r²SCAN+rVV10 predicts that polar Pca2₁ HfO2 with cation-site fractions of 9.38% Al and 9.38% V (unstressed, disorder represented by a single Hf26Al3V3O64 quasirandom cell) has a mean Born effective charge of Al of 3.37 e, a mean Born effective charge of Hf of 5.26 e, a mean Born effective charge of V of 5.48 e and a mean Born effective charge of O of -2.55 e.